{"compound": "HfTi2Pt4Bi4", "space_group": "I-42m, tetragonal", "system": "fixed HfTi2Pt4Sb4 cell", "method": "r²SCAN", "average nearest-neighbour interatomic distance [Å]": 2.653, "mean first-shell distance at the Bi site [Å]": 2.841}
{"compound": "InGaPSb", "space_group": "Pmm2", "system": "on the lattice of InGaAsSb", "method": "r²SCAN", "average nearest-neighbour interatomic distance [Å]": 2.616, "average nearest-neighbor distance at the 4-coordinate P site [Å]": 2.536}
{"compound": "Lu3TlC", "space_group": "Pm-3m, cubic", "system": "fixed La3TlC cell", "method": "GGA-PBEsol", "average nearest-neighbour interatomic distance [Å]": 2.795, "average nearest-neighbor distance at the 2-coordinate Lu site [Å]": 2.581}
{"compound": "Ag2NaInBr4", "space_group": "P2/m", "system": "on the lattice of K2NaInBr4", "method": "HSE", "average nearest-neighbour interatomic distance [Å]": 3.051, "average nearest-neighbor distance at the 6-coordinate Ag site [Å]": 3.156}